First-principles data

With PBE+SOC, we obtain for GeSn4C [P3m1] a density of states within about 0.2 eV of the Fermi level of 0.317 states/eV per atom.
With rSCAN, we obtain for AgPt2Zn [No. 123] (-2% biaxial strain in the (001) plane) (remark: doubtful) a density of states within about 0.2 eV of the Fermi level of 0.453 states/eV per atom and a mean Fermi velocity of 5.932 10⁵ m/s.
With PW91, we obtain for ordered CoGe0.4Si0.6 [No. 123] (+1% biaxial strain in the (001) plane) a density of states within about 0.2 eV of the Fermi level of 0.621 states/eV per atom, a spin polarisation near the Fermi level of -33.26 % and a largest spin moment on one atom of 0.685 μB.
Calculations on Sn3Ge2 [R-3m] with LDA (VWN) yield a density of states within about 0.2 eV of the Fermi level of 0.542 states/eV per atom.
Calculations on AuNb3 [No. 223] with WC (remark: doubtful: the average over energy may be far from the value at the Fermi level itself, and can even change the other way) yield a density of states within about 0.2 eV of the Fermi level of 1.469 states/eV per atom.
With rev-vdW-DF2, we obtain for Nb4Se3 [No. 166] a density of states within about 0.2 eV of the Fermi level of 0.817 states/eV per atom.
With r2SCAN, we obtain for AgCsF3 [No. 140] (-1.2% biaxial strain in the (100) plane) a density of states within about 0.2 eV of the Fermi level of 0.209 states/eV per atom, an energy relative to the unstrained cell of 1.830 meV/atom and a mean in-plane stress, positive in tension of -1.183 GPa.
With LDA, we obtain for CdPtSb3 [No. 107] a density of states within about 0.2 eV of the Fermi level of 0.509 states/eV per atom.
With r2SCAN, we obtain for O4TaTi [No. 65] a density of states within about 0.2 eV of the Fermi level of 0.467 states/eV per atom, a spin polarisation near the Fermi level of 74.75 % and a largest spin moment on one atom of 0.562 μB.
With PBE, we obtain for NbSSe [P-3m1] a density of states within about 0.2 eV of the Fermi level of 0.888 states/eV per atom.
With rSCAN, we obtain for O2Pt [No. 225] a density of states within about 0.2 eV of the Fermi level of 0.523 states/eV per atom and a mean Fermi velocity of 5.010 10⁵ m/s.
Calculations on S6Sn2Ta [No. 164] (at 3 GPa) with r2SCAN+rVV10 yield a density of states within about 0.2 eV of the Fermi level of 0.215 states/eV per atom.
With rev-vdW-DF2, we obtain for Al2Au [No. 140] (at 9 GPa) a density of states within about 0.2 eV of the Fermi level of 0.339 states/eV per atom.
Calculations on CGe2PbSi2 [No. 44] (on the lattice of SnSi2CGe2) with PBE yield a density of states within about 0.2 eV of the Fermi level of 0.271 states/eV per atom.
With PBEsol, we obtain for ordered Ba0.5Sr0.5Si2 [No. 119] a density of states within about 0.2 eV of the Fermi level of 0.293 states/eV per atom.
With rev-vdW-DF2, we obtain for CdSe2Sn [No. 129] a density of states within about 0.2 eV of the Fermi level of 0.252 states/eV per atom.